Q: What does PBEsol give for the Ca2BiSb(11-20) surface (R3m) (9.8 Å slab)?
A: The electronic density of states near the Fermi level (within about 0.2 eV) is 0.470 states/eV per atom.